Computed values

r2SCAN on HSE06 geometries gives the Ba(Hf)–Zr(Hf) complex in monoclinic hafnia (charge -1, spin 1/2, about C1 symmetry, nucleus: Hf with 7 O at 2.00 to 2.74 Å, 2.74 Å from the atom with the most spin) (remark: this charge is never the stable one) a Voronoi spin population of the atom of -0.009 electrons.

rev-vdW-DF2 gives an ordered monolayer of the sulfonic acid C12H26O3S (R-SO3H → RSO3* + H*, R = dodecyl, H* on a surface anion) on bare RuO2(110) (3.4 molecules per nm², 2 per cell) (remark: not checked against measurements; r2SCAN+rVV10's magnetism here may be an artefact) a work function Φ of the uncoated substrate of 5.68 eV.

HSE06-D3(BJ)//r2SCAN+rVV10 gives the reaction CH3(g) + H* → CH4(g) (abstraction by a radical) at a surface C atom on H-covered C(110) diamond (periodic surface cell, 1.07 nm²) (remark: r2SCAN+rVV10 missed its lab check on barriers) an activation energy from the adsorbed state of 0.41 eV, a ΔE‡ measured from the infinitely separated reactants of 0.27 eV, an energy barrier of the reverse surface reaction, from adsorbed products of 0.91 eV and an overall kinetic barrier for reaction and desorption (largest cumulative climb between any state and a later one) of 0.41 eV.

LAK with a full core hole on r2SCAN geometries gives an O atom (of a hydroxyl; neighbours Zn at 2.01 Å (which has 4 O), Zn at 2.10 Å (4 O), In at 2.15 Å (5 O); H at 0.997 Å; 1.0 Å from the defect) at interstitial H (charge +1; as a hydroxyl; nearest metals Zn at 2.4 Å, Zn at 2.4 Å, Zn at 2.5 Å, Zn at 2.6 Å and Zn at 2.7 Å) in amorphous oxide of In and Zn in the atomic ratio 1:5 (1 eV line broadening, absolute energy scale set by the measured peak of ZnO) (remark: not checked against measurements; a learned potential made the glass; includes a lasting rearrangement of the glass) an O K-edge absorption cross section at the 1st of 4 peaks of 1.03 Mb, a σ_peak (O K-edge, 2nd of 4 peaks) of 1.05 Mb, a photoabsorption cross-section σ at the 3rd of 4 O K-edge peaks of 1.15 Mb and a σ_abs at the 4th of 4 O K-edge maxima of 0.43 Mb.

r²SCAN predicts that a (10-10) slab of trigonal Al3Pd2 (space group P-3m1, #164) (D513 structure, 18.2 Å slab, cut between atomic planes 1.22 Å apart, with Al outermost on one side and Pd and Al on the other, reconstructed in a cell of 5.16 × 8.43 Å, on the side cut with Pd and Al outermost, for the Al atom 0.14 Å below the outermost atom) has a Bader charge of 1.49 e and a shortest Al-Pd interatomic distance of 2.51 angstrom.

PBEsol ΔSCF on r2SCAN+rVV10 geometries predicts that a Zr atom (bonded to 4 N, and to 2 Ir of the surface) of intact adsorbed Zr(NEtMe)4 on bare Ir(111) slab (surface coverage 0.63 nm⁻²) (remark: not checked against measurements; less sure for a transition metal in a compound) has a core-level Zr 3d5/2 binding-energy shift (relative to Zr bonded to 4 N in gaseous Zr(NEtMe)4, after adding the adsorbate-free surface's work function) of 0.68 eV.

r2SCAN-D4/SMD//B3LYP-D4 with no outer waters gives the aqueous equilibrium [Ce(H3SiO4)(H2O)7]³⁺ + H3SiO4⁻ ⇌ [Ce(H3SiO4)2(H2O)6]²⁺ + H2O (ligand, in any protonation state: silicate) (remark: the same calculation in ωB97M-V/SMD missed its lab check; the method's mean absolute error on like measurements is 10.1 log units) a log10 K_assoc at T = 25 °C of 21.0.

HSE06-D3(BJ)//r2SCAN+rVV10 with a CCSD(T) cluster correction gives the reaction N-H* + GeF4 → N-GeF3* + HF (first ligand exchange) on (0001) surface of β-Si3N4 covered with NH2 (6.0 nm⁻²) and NH (6.0 nm⁻²) (slab area 1.50 nm² per cell) (remark: not checked against measurements) an adsorption energy prior to reaction (negative values indicate binding) of -1.33 eV, an energy of reaction ΔEr (reactants and products both separated) of -0.48 eV, a relative energy of the adsorbed product state before desorption (separated reactants = 0) of -0.62 eV and an energy required to desorb the gaseous product of 0.14 eV.